DFT results

| crystal | case | method | N↑ − N↓ summed over all Ir atoms [electrons] | N↑ − N↓ summed over all O atoms [electrons] | N↑ − N↓ summed over all Zn atoms [electrons] |
|---|---|---|---|---|---|
| ZnO | iridium substituting for zinc, +1 charge state, spin-1, near-Cs symmetry | HSE06 | 1.42 | 0.52 | 0.06 |